Relaxed structures from a DFT study of the reaction TiCl4* + H* → TiCl3* + HCl* on Al-terminated γ-TiAl(110) precovered with 8.8 H per nm²

They can include metastable forms and reference structures, such as a clean host or a free molecule. Learned potentials proposed many of the starting structures, and made any amorphous part.

A slab (Al48H12Ti36), relaxed in rev-vdW-DF2 with the first 48 atoms held:
96
Lattice="12.1905 0 0 -4.0635 11.2331 0 0 0 25" pbc="T T F"
Al 0 1.404 6
Al 4.064 1.404 6
Al 8.127 1.404 6
Al 0 4.212 6
Al 4.064 4.212 6
Al 8.127 4.212 6
Al 0 7.021 6
Al 4.064 7.021 6
Al 8.127 7.021 6
Al 0 9.829 6
Al 4.064 9.829 6
Al 8.127 9.829 6
Ti 2.032 0 7.404
Ti 6.095 0 7.404
Ti 10.159 0 7.404
Ti 2.032 2.808 7.404
Ti 6.095 2.808 7.404
Ti 10.159 2.808 7.404
Ti -2.032 5.617 7.404
Ti 2.032 5.617 7.404
Ti 6.095 5.617 7.404
Ti -2.032 8.425 7.404
Ti 2.032 8.425 7.404
Ti 6.095 8.425 7.404
Al 0 1.404 8.808
Al 4.064 1.404 8.808
Al 8.127 1.404 8.808
Al 0 4.212 8.808
Al 4.064 4.212 8.808
Al 8.127 4.212 8.808
Al 0 7.021 8.808
Al 4.064 7.021 8.808
Al 8.127 7.021 8.808
Al 0 9.829 8.808
Al 4.064 9.829 8.808
Al 8.127 9.829 8.808
Ti 2.032 0 10.212
Ti 6.095 0 10.212
Ti 10.159 0 10.212
Ti 2.032 2.808 10.212
Ti 6.095 2.808 10.212
Ti 10.159 2.808 10.212
Ti -2.032 5.617 10.212
Ti 2.032 5.617 10.212
Ti 6.095 5.617 10.212
Ti -2.032 8.425 10.212
Ti 2.032 8.425 10.212
Ti 6.095 8.425 10.212
Al 0.015 1.408 11.62
Al 4.058 1.425 11.613
Al 8.113 1.38 11.639
Al -0.022 4.215 11.611
Al 4.072 4.242 11.628
Al 8.138 4.182 11.61
Al -0.027 7.026 11.614
Al 4.081 7.017 11.644
Al 8.136 7.015 11.587
Al -0.014 9.819 11.605
Al 4.058 9.821 11.629
Al 8.142 9.844 11.596
Ti 10.179 2.765 13.013
Ti 6.145 11.192 13.031
Ti 2.115 0.03 13.061
Ti 2.054 2.846 13.067
Ti 6.051 2.801 13.084
Ti 1.952 5.639 13.06
Ti 6.253 5.614 13.092
Ti 10.09 5.638 13.059
Ti -2.12 8.429 13.066
Ti 2.022 8.421 13.063
Ti 6.229 8.401 13.074
Ti 1.931 11.225 13.084
Al 8.21 1.342 14.315
Al -0.078 1.404 14.345
H 1.703 4.237 14.349
Al 4.069 4.31 14.291
H -2.222 7.032 14.346
Al -0.079 7.039 14.335
Al 4.081 7.016 14.301
Al -0.075 9.788 14.333
Al 4.065 9.809 14.317
H 6.048 9.805 14.339
H -2.169 9.851 14.336
Al 8.127 9.884 14.344
H 1.973 1.434 14.372
H 5.866 1.402 14.383
Al 8.265 4.121 14.367
Al -0.164 4.213 14.368
H 6.41 4.193 14.373
H 1.804 7.032 14.353
H 6.314 7.019 14.383
H 1.775 9.816 14.361
Al 4.008 1.459 14.717
Al 8.148 7.02 14.761
H 3.987 1.425 16.321
H 8.173 7.028 16.364
